Within transition-state theory with Eckart tunneling on ωB97M-V//ωB97X-D3(BJ), the formation of Ru(CH$_2$CHCHCH$_2$)(C$_2$H$_5$)I(CO)$_2$ from Ru(CH$_2$CHCHCH$_2$)(CO)$_2$ and CH$_3$CH$_2$I by gas-phase oxidative addition (remark: this method missed its lab check on rates; may be far slower at low pressure; backside and radical paths weren't searched) is found to have a log₁₀ of the rate coefficient in cm³ molecule⁻¹ s⁻¹ at 100 °C in the high-pressure limit of -24.8, a log₁₀ of the rate coefficient in cm³ molecule⁻¹ s⁻¹ at 200 °C in the high-pressure limit of -22.9, a log₁₀ of the rate coefficient in cm³ molecule⁻¹ s⁻¹ at 300 °C in the high-pressure limit of -21.6 and a log₁₀ of the rate coefficient in cm³ molecule⁻¹ s⁻¹ at 400 °C in the high-pressure limit of -20.7.

Within transition-state theory with Eckart tunneling on PBE0-D3(BJ)//ωB97X-D3(BJ), the gas-phase protolysis RhCp(CO)2 + PH3 → Rh(PH2)(CO)2 + CpH (remark: the same calculation in ωB97M-V missed its lab check on rates) is found to have a log₁₀ of the rate coefficient in cm³ molecule⁻¹ s⁻¹ at 100 °C in the high-pressure limit of -26.3, a log₁₀ of the rate coefficient in cm³ molecule⁻¹ s⁻¹ at 200 °C in the high-pressure limit of -22.6, a log₁₀ of the rate coefficient in cm³ molecule⁻¹ s⁻¹ at 300 °C in the high-pressure limit of -20.8 and a log₁₀ of the rate coefficient in cm³ molecule⁻¹ s⁻¹ at 400 °C in the high-pressure limit of -19.7.

the gas-phase ligand exchange Ta((CH3)3CN)(N(CH3)2)3 + Al(CH3)3 → Ta((CH3)3CN)(N(CH3)2)2(CH3) + Al(N(CH3)2)(CH3)2 was studied in transition-state theory with Eckart tunneling on ωB97M-V//ωB97X-D3(BJ) (remark: not checked against measurements; overstated, as the saddle lies below the reactants; the pair may be trapped as a complex), where its log₁₀ of the rate coefficient in cm³ molecule⁻¹ s⁻¹ at 100 °C in the high-pressure limit equals -14.6, its log₁₀ of the rate coefficient in cm³ molecule⁻¹ s⁻¹ at 200 °C in the high-pressure limit equals -15.1, its log₁₀ of the rate coefficient in cm³ molecule⁻¹ s⁻¹ at 300 °C in the high-pressure limit equals -15.4 and its log₁₀ of the rate coefficient in cm³ molecule⁻¹ s⁻¹ at 400 °C in the high-pressure limit equals -15.6.

Within transition-state theory with Eckart tunneling on CCSD(T)//ωB97X-D3(BJ), the reaction of BCl$_3$ with CH$_3$C(O)OH to form BCl$_2$OC(CH$_3$)(O) and HCl in the gas phase (remark: the same calculation in ωB97M-V missed its lab check on rates; overstated, as the saddle lies below the reactants) is found to have a log₁₀ of the rate coefficient in cm³ molecule⁻¹ s⁻¹ at 100 °C in the high-pressure limit of -13.3, a log₁₀ of the rate coefficient in cm³ molecule⁻¹ s⁻¹ at 200 °C in the high-pressure limit of -13.6, a log₁₀ of the rate coefficient in cm³ molecule⁻¹ s⁻¹ at 300 °C in the high-pressure limit of -13.7 and a log₁₀ of the rate coefficient in cm³ molecule⁻¹ s⁻¹ at 400 °C in the high-pressure limit of -13.8.